Computed values

Formula, Symmetry, Case, measured, Functional, Calculated energy gap [eV]
chalcopyrite magnesium silicon phosphide, I-42d, on the r2SCAN structure, "band gap = 2.03 eV (chalcopyrite, 298 K, pseudodirect, E perpendicular to c, photoconductivity)", evGW0, 2.43